Formula; Space group; Functional; Remark; Formation energy referenced to the P63/mmc phases of BaZrO3 and SrZrO3 [meV per atom]
Ba2SrZr3O9; P63/mmc; DFT (r2SCAN); doubtful: the cell and its end members may not have kept one structure; 8.247